r2SCAN meta-GGA predicts that palladium impurity atoms dissolved in ZrSi2 in Cmcm (chemical potentials bounded by the elemental phases or spontaneous vacancy formation, competing compounds not considered) (remark: not checked against measurements) has a Zr-rich equilibrium activation enthalpy of interstitial diffusion, with its most stable site as the zero of energy of 3.66 eV and a Si-rich equilibrium activation enthalpy of interstitial diffusion, with its most stable site as the zero of energy of 2.87 eV.